| formula | case | functional | remark | O 1s XPS peak position on a binding-energy scale zeroed at the adsorbate-free surface's vacuum level and calibrated with one measured line [eV] | O 1s binding energy shift relative to the substrate peak [eV] |
|---|---|---|---|---|---|
| dried amorphous SiO2 substrate with exposed, strained silicon sites and 1.4 × 10¹⁴ free OH groups per cm² | surface O atom (bonded to Si, and to Al of the adsorbate; 1.7 Å below the adsorbate-free surface's top heavy atom) beside reacted AlCl3 (split into AlCl2 (on O) and Cl (on Si)), at a coverage of 0.69/nm² | PBEsol ΔSCF on r2SCAN+rVV10 geometries | its lab check passed, but had no case like this; one small patch, and a learned potential made the glass; the surface is metastable, as it has a lower form; other products may be lower | 537.08 | -1.10 |